First-principles data

crystal & symmetry & method & result & experiment \\
\hline
rhombohedral TlSbTe$_2$ & R3m & PBEsol & ρ$_{calc}$ 7.345 g/cm³; average nearest-neighbour interatomic distance 3.122 Å; a-axis length 4.347 Å; cell parameter along the c axis 24.10 Å; ⟨d$_{NN}$⟩ (Tl site, 6-fold coordination) 3.376 Å & TlSbTe2 (R-3m): density = 7.26 g/cm³ \\
fergusonite YNbO$_4$ & C2/c & LDA & electron band mass 1.21 m_e & - \\